Computed values

r2SCAN predicts that a (111)-oriented cubic TbCu4Au surface (F-43m, no. 216) (top layer Au, then Cu) has a WF of 4.54 eV.

r2SCAN predicts that a (110)-oriented orthorhombic La2Ni3 surface (Cmce, no. 64) (top layer LaNi, then LaNi) has a WF of 2.68 eV.

r2SCAN predicts that the (10-11) surface of Sc2AsSe (P63/mmc) (ending in Sc over As) has a WF of 2.83 eV.

r2SCAN gives a (10-11)-oriented hexagonal Mg2Ga surface (P-62c, no. 190) (top layer Mg, then Ga) a WF of 3.82 eV.

r2SCAN gives a (0001)-oriented hexagonal YCuIn surface (P-62m, no. 189) (top layer Cu2In3, then Y3Cu) a WF of 4.33 eV.

r2SCAN predicts that the (110) surface of ZnIn4Ga (I422) (ending in half a plane of In over In) has a WF of 4.03 eV.

r2SCAN predicts that a (10-14)-oriented rhombohedral Co2AuGe4 surface (R-3m, no. 166) (top layer Au, then Ge) has a WF of 4.74 eV.

r2SCAN+rVV10 predicts that a (10-11)-oriented rhombohedral Bi8Se3 surface (R-3m, no. 166) (top layer Bi, then Bi and Se) has a WF of 4.10 eV.